Simulation summary

According to r2SCAN, one oxygen atom introduced into the amorphous Ta50N32O18 structure (one simulation cell, energetically preferred site, four Ta atoms at 2.05, 2.12, 2.14 and 2.21 Å, ZPE neglected) (remark: not checked against measurements; a most stable site has a host atom moved to another place, and a lower one may have been missed; a learned potential made the glass) has a solution energy at the most stable site (per atom, from triplet O2 gas) of -4.06 eV.

At the RPBE on rescaled r2SCAN geometries level, one fluorine atom introduced into the amorphous W36Si14N50 structure (single cell, most stable site, neighbours W 2.10, W 2.17, N 2.45 Å, no ZPE) (remark: not checked against measurements; a cell of the glass isn't fully settled; a learned potential made the glass) shows a solution energy at the most stable site (per atom, from F2 gas) of -3.29 eV.

At the r2SCAN level, one nitrogen atom introduced into the amorphous Ta50Si20N30 structure (one simulation cell, preferred (lowest-energy) site, with Ta at 2.08, 2.09, 2.12, 2.14, 2.15 Å, ZPE neglected) (remark: not checked against measurements; a learned potential made the glass) shows a solution energy at the most stable site (per atom, from N2 gas) of -1.55 eV.

At the PBEsol on rescaled r2SCAN geometries level, one boron atom introduced into the amorphous Al60Ti40 structure (average over simulation cells, zero-point energy not included) (remark: not checked against measurements; a site's energy may be too low, if the glass itself settled; a most stable site has a host atom moved to another place, and a lower one may have been missed; a learned potential made the glass) shows a solution energy at the most stable site (per atom, from α-rhombohedral B) of -0.95 eV and an activation energy of diffusion of 2.10 eV.

According to PBEsol on rescaled r2SCAN geometries, one chlorine atom introduced into the amorphous Ti35Al15N50 structure (in one cell, at the most stable site, with nearby atoms Al 2.30, Ti 2.59, Ti 2.60, Al 2.77 Å away, without zero-point energy) (remark: not checked against measurements; a site's energy may be too low, if the glass itself settled; a cell of the glass isn't fully settled; a most stable site has a host atom moved to another place, and a lower one may have been missed; a learned potential made the glass) has a solution energy at the most stable site (per atom, from Cl2 gas) of -2.36 eV.

According to r2SCAN, one bromine atom introduced into the amorphous Ti42Si8N50 structure (one simulation cell, preferred (lowest-energy) site, with Ti at 2.50, 2.60, 2.71, 2.84, 3.12 Å, ZPE neglected) (remark: not checked against measurements; a site's energy may be too low, if the glass itself settled; a most stable site has a host atom moved to another place, and a lower one may have been missed; a learned potential made the glass) has a solution energy at the most stable site (per atom, from Br2 gas) of -1.35 eV.

At the PBEsol on rescaled r2SCAN geometries level, one oxygen atom introduced into the amorphous TiSi structure (one simulation cell, energetically preferred site, four Ti atoms at 1.99, 2.01, 2.01 and 2.03 Å, ZPE neglected) (remark: not checked against measurements; a site's energy may be too low, if the glass itself settled; a most stable site has a host atom moved to another place, and a lower one may have been missed; a learned potential made the glass) shows a solution energy at the most stable site (per atom, from triplet O2 gas) of -4.15 eV.

According to PBEsol on rescaled r2SCAN geometries, one oxygen atom introduced into the amorphous Ni55W45 structure (average over simulation cells, zero-point energy not included) (remark: not checked against measurements; the glass itself settled at a site, which makes this unsure; a cell of the glass isn't fully settled; a most stable site has a host atom moved to another place, and a lower one may have been missed; a learned potential made the glass) has a solution energy at the most stable site (per atom, from triplet O2 gas) of -2.44 eV.